{"compound": "Si5Ge3Sn2", "space_group": "Cm", "method": "HSE06@PBE", "calculated E_g [eV]": 0.61}
{"compound": "C8H6N2S6", "space_group": "P21/c", "method": "DFT (LDA)", "hole effective mass m_h* harmonically averaged over directions [m₀]": 1.298}
{"compound": "Nb11Ru", "space_group": "Immm", "system": "uniaxially strained by +3% along [010]", "method": "DFT (PBEsol)", "mean density of states in a window of roughly ±0.4 eV centred on E_F [states/eV per atom]": 1.100, "E(ε) − E(0) [meV/atom]": 9.621, "σ (uniaxial, tension positive) [GPa]": 6.280}
{"compound": "Al7PSb6", "space_group": "I-4m2", "system": "under uniaxial strain of +1.5% in the [100] direction, other dimensions fixed", "method": "r2SCANh", "calculated min. direct gap [eV]": 1.536}
{"compound": "LaCoGaSi", "space_group": "Cmcm", "method": "DFT (PBEsol)", "elastic-constant Debye temperature T_D [K]": 272.6}
{"compound": "Y3AlTe6", "space_group": "R-3", "system": "at 4 gigapascals", "method": "DFT (PBEsol)", "atomic volume [Å³/atom]": 28.2}
{"compound": "CaZnTi4O8", "space_group": "Amm2", "method": "PBEsol+DMFT", "calculated E_g [eV]": 0.00}
{"compound": "Tc3Si2Te6", "space_group": "P-31c", "method": "DFT (PBEsol)", "remark": "doubtful: a missing or small moment may come from starting with too little spin, or none", "mean density of states in a window of roughly ±0.4 eV centred on E_F [states/eV per atom]": 0.690}